Computed values

crystal; case; method; remark; Ec − ε(0/−2) [eV]; Ec − ε(0/−1) [eV]; Ec − ε(−1/−2) [eV]
interstitially incorporated O₂ molecule in underdense amorphous InGaZnO₄ (density 5.24 g cm⁻³); site next to a void, relaxing at q = 0 to triplet O₂ with no O–metal bonds; DD-PBE0; "a learned potential made the glass; not checked against measurements, and a related check on crystals missed; one site in one model; includes a lasting rearrangement of the glass"; 1.18; 0.89; 1.47